PBEsol ΔSCF on r2SCAN+rVV10 geometries gives a C atom (in C2H8NSi; bonded to 3 H and N; one of 2 alike) of the adsorbed product of the step O-SiH(NMe2)2* → O-SiH2(NMe2)* + MeN=CH2 (earlier: SiH(NMe2)3 binds at O-H and loses NMe2 as HNMe2) on hydroxylated α-cristobalite SiO₂(101) (single silanols, 4.9 OH/nm²) (surface coverage 0.61 nm⁻²) (remark: not checked against measurements; the product may have lower forms) a C 1s core-level shift relative to C bonded to 3 H and N in gas-phase SiH(NMe2)3 of 0.26 eV.